Simulation summary

Within optB88-vdW//rev-vdW-DF2, adsorbed C₂H₆ on Ir(100) (remark: the same calculation in rev-vdW-DF2 missed its lab check) is found to have an adsorption energy (negative if bound) of -0.35 eV and a formation energy (against CH4(g) and H2(g)) of 0.36 eV.
HCOOH adsorbed on the (10-15) face of ruthenium already covered with 1.8 cyclopentadienyl ligands per square nanometer (1.69 nm² cell) was studied in rev-vdW-DF2 (remark: this method missed its lab check on clean surfaces), where its adsorption energy (negative if bound) equals -1.18 eV.
NO adsorbed on Rh(111) precovered with 3.0 PF3 per nm² (1.01 nm² cell) was studied in RPBE//rev-vdW-DF2 (remark: the same calculation in rev-vdW-DF2 missed its lab check on clean surfaces), where its adsorption energy (negative if bound) equals -1.92 eV and its change in adsorption energy from the clean surface (positive if weaker) equals 0.09 eV.
Al(acac)(CH3)2 adsorbed on Mo(111) (acac: acetylacetonate) was studied in RPBE//rev-vdW-DF2 (remark: the same calculation in rev-vdW-DF2 missed its lab check), where its adsorption energy (negative if bound) equals -1.15 eV.